Calculated properties

amorphous HfO2 with 6.7 OH per nm², carrying the product of Ru(tmm)(CO)3 → Ru(tmm)(CO)2* + CO, reaction Ru(tmm)(CO)2* + H2 → RuH(CO)2(tmm·H)* (and then RuC6H8O2 leaves to the gas), 10 Pa gas pressure, 1.19 nm² cell / transition-state theory on rev-vdW-DF2//r²SCAN+rVV10 (remark: not checked against measurements; an upper limit; one patch of a glass that a learned potential made) / log10 of the net rate per site in s⁻¹, ignoring competing reactions (150 °C): -3.9 / log10 of the net rate per site in s⁻¹, ignoring competing reactions (250 °C): -2.4 / log10 of the net rate per site in s⁻¹, ignoring competing reactions (350 °C): -1.4 / log10 of the net rate per site in s⁻¹, ignoring competing reactions (450 °C): -0.6
amorphous SiO2 with 4.1 OH per nm², dicarbonyl(cyclopentadienyl)(ethyl)ruthenium adsorbed on a full inhibitor layer of bis(dimethylamino)dimethylsilane (bound by SiMe2(NMe2)2 + H* → SiC4H12N* + C2H7N; 2.1 per nm²), less one molecule per cell,, 1.45 nm² cell / rev-vdW-DF2//r²SCAN+rVV10 (remark: not checked against measurements; one patch of a glass that a learned potential made; the reference layer relaxed to a lower form; the slab has a lower form) / molecular adsorption energy (negative if bound): -0.72 eV